We ran harmonic transition-state theory on rev-vdW-DF2 on the reaction Ir(C2H4)2(acac)* → Ir(C2H4)(acac)* + C2H4* on Ir(211) precovered with 7.7 CO per nm² (1.82 nm² cell, acac: acetylacetonate) (remark: this method missed its lab check on clean surfaces' barriers; DFT didn't follow the whole path; may be too fast, as any rise to the separated fragments isn't counted) and found that its 200 °C forward rate constant, log10(k/s⁻¹) is 0.4, its 300 °C forward rate constant, log10(k/s⁻¹) is 2.7, its 400 °C forward rate constant, log10(k/s⁻¹) is 4.2 and its base-10 logarithm of the reaction probability per incident gas molecule at 300 °C, if not blocked by the layer is -10.0.